Al,F-codoped monoclinic ZrO2 (P21/c) with Al on 3.12% of cation sites and F on 1.56% of anion sites (stress-free, one quasi-random Zr31AlO63F cell) was studied in HSE06 hybrid DFT (remark: not checked against measurements), where its computed bandgap (counting any defect levels) equals 5.34 eV.